Simulation summary

Formula & Symmetry & System & Method & Remark & Result & measured \\
\hline
MoO$_{7}$Te$_{2}$ & #14 & - & r2SCAN+rVV10 with independent particles and HSE06's gap, at long wavelengths & - & zero-frequency birefringence at the independent-particle level 0.091; index of refraction n(λ → ∞) at the independent-particle level 2.19 & - \\
chalcopyrite ZGP & - & - & Boltzmann equation in r2SCAN+rVV10 & - & relative coherence contribution to the lattice thermal conductivity at 300 K (BTE, r2SCAN) 0.48 %; κ$_{L}$,max/κ$_{L}$,min at 300 K (r2SCAN, BTE) 1.04; lattice thermal conductivity along the least conductive direction at 300 K (BTE, r2SCAN) 42.35 W m⁻¹ K⁻¹; mean ratio of phonon line width to phonon frequency at 300 K (DFT-BTE, r2SCAN) 0.66 %; κ$_{l}$,avg (300 K, phonon BTE, r2SCAN) 43.61 W m⁻¹ K⁻¹ & thermal conductivity 36 W/(m K) (chalcopyrite, single crystal) \\
LaS$_{6}$Y$_{3}$ & #11 & temperature: 300, mass of: La, mass: 209.0 & Boltzmann equation in r2SCAN+rVV10, with La's mass set to 209 & - & average lattice thermal conductivity at 300 K (BTE, r2SCAN) with the atomic mass of one element changed 3.45 W m⁻¹ K⁻¹; phonon thermal conductivity κ$_{ph}$ in the highest-κ direction at 300 K, from the Boltzmann equation with r2SCAN and a modified mass for one element 4.69 W m⁻¹ K⁻¹; lattice thermal conductivity along the least conductive direction at 300 K (BTE, r2SCAN, one element's atomic mass modified) 2.41 W m⁻¹ K⁻¹; r2SCAN-BTE phonon thermal conductivity anisotropy factor (highest/lowest direction) at 300 K after changing the atomic mass of one element 1.95; orientationally averaged lattice thermal conductivity κ$_{l}$ at 300 K with monoisotopic elements and mass substitution on one species (Peierls–Boltzmann equation, r2SCAN) 3.45 W m⁻¹ K⁻¹; mean relative phonon linewidth at 300 K (BTE, r2SCAN, one element's mass changed) 1.41 % & - \\
Rb2SnAs2 & Ibam & - & r2SCAN & - & bulk modulus B 19 GPa & - \\
monoclinic Ba$_{2}$BiO$_{6}$Ta & - & - & r2SCAN & without LO-TO splitting & highest Γ-point phonon frequency 774 cm-1 & - \\
beta-gallium(II) selenide & - & temperature: 600, carriers: electrons, doping: 19 & strained cells' stresses (r2SCAN+rVV10) & - & AMSET input longitudinal modulus 58 GPa & - \\
Y3VO6 & Ibca & - & r2SCAN with independent particles and HSE06's gap, at long wavelengths & - & zero-frequency birefringence at the independent-particle level 0.011; index of refraction n(λ → ∞) at the independent-particle level 1.91 & - \\
Lu$_{6}$O$_{12}$U & #148 & - & r2SCAN & - & density ρ 9.69 g/cm³; signed distance to the hull of all other phases (positive above) -15 meV atom⁻¹; energy of cohesion 7.25 eV atom⁻¹ & - \\